First-principles data

Compound  Symmetry  System  Theory  Result
TaGeSb  -  thin (100)-oriented layer, slab thickness of about 7 Å, surface indexed in the ordered cell  HSE06  density of states within about 0.2 eV of the Fermi level 0.635 states/eV per atom
(110) AgAuYMg surface  F4̄3m  7.3 Å thick  HSE06  density of states within about 0.2 eV of the Fermi level 0.512 states/eV per atom
Zr2TaSe5Te  Cm  sheet, 2 layers  rev-vdW-DF2  density of states within about 0.2 eV of the Fermi level 0.396 states/eV per atom
(112̄0) In₅AsSb₄ surface  R3̄m  4.2 Å thick  PBEsol  density of states within about 0.2 eV of the Fermi level 0.269 states/eV per atom
NbTi₃  Amm2  -  vdW-DF-cx  density of states within about 0.2 eV of the Fermi level 1.660 states/eV per atom; mean Fermi velocity 2.551 10⁵ m/s
(112̄0) CoRu₄Mo surface  P6̄m2  4.0 Å thick  HSE06  density of states within about 0.2 eV of the Fermi level 0.444 states/eV per atom; spin polarisation near the Fermi level 12.51 %; largest spin moment on one atom 2.258 μB
(112̄0) Ga₂ZnPdSc₄ surface  R3̄m  7.0 Å thick  r2SCAN  density of states within about 0.2 eV of the Fermi level 0.730 states/eV per atom
1T-tantalum ditelluride  P3̄m1  two-dimensional crystal, 1-layer slab  rVV10  density of states within about 0.2 eV of the Fermi level 0.742 states/eV per atom